Calculated properties

Compound & Space group & Case & Theory & Remark & Result \\
\hline
Si adatom on the Hf/Si-terminated (001) surface of FeB-type HfSi & - & unreconstructed, termination with the lowest surface energy & RPBE & the same calculation in r2SCAN missed its lab check on pure metals' adatoms; this ideal face wouldn't be stable in equilibrium & hopping barrier along [010] 1.16 eV \\
α-Ti & - & vacancy-assisted diffusion of substitutional indium on titanium sites, path: the lowest for long-range travel within one plane & RPBE & - & migration energy 0.62 eV \\
Nb₄N₃ & #139 & cobalt diffusing by the vacancy mechanism, substitutional on the Nb site, paired with V_Nb & HSE06 on r²SCAN geometries & not checked against measurements; a lower path may be missing; a hybrid on so coarse a k-mesh is unreliable in a metal; activation energies built on it missed their lab check & in-plane migration barrier, (001) plane 3.83 eV \\
diffusion of the Al self-interstitial along the Σ3 (111)[1-10] symmetric tilt grain boundary in CsCl-type RuAl & - & - & RPBE & not checked against measurements; the defect's lowest form includes an antisite, and might come apart & migration barrier Em, [1-10] direction 1.61 eV; migration barrier Em, [11-2] direction 1.61 eV \\
diffusion of the interstitial H along the Σ5 (310)[001] symmetric tilt grain boundary in diamond-cubic Si & - & in the 0 charge state & DD-PBE0 & not checked against measurements & migration barrier Em, [1-30] direction 0.55 eV \\
Ni₂Al₃ & #164 & Ni–Al vacancy pair & RPBE & the same calculation in r2SCAN missed its lab check on diffusion in compounds; a lower path may exist & Em in the basal plane 1.33 eV; activation energy for diffusion in the basal plane (formation + migration), stoichiometric crystal at 300 °C 4.10 eV; basal-plane migration barrier relative to the lowest metastable state on the path 0.99 eV; migration energy along the c axis 1.35 eV; activation energy for diffusion along c (formation + migration), stoichiometric crystal at 300 °C 4.12 eV \\
diffusion of the interstitial H along the Σ3 (111)[1-10] symmetric tilt grain boundary in CsCl-type RhAl & - & - & r2SCAN meta-GGA & not checked against measurements & migration barrier Em, [1-10] direction 0.66 eV; migration barrier Em, [11-2] direction 0.66 eV; migration barrier along the easiest direction, referenced to bulk 0.31 eV; migration barrier in the easiest direction minus the bulk's, plus the segregation energy -0.62 eV \\
bcc Mo & - & vacancy-assisted diffusion of substitutional palladium on molybdenum sites, path: the lowest for long-range travel & DFT (PBEsol) & - & migration energy 1.29 eV \\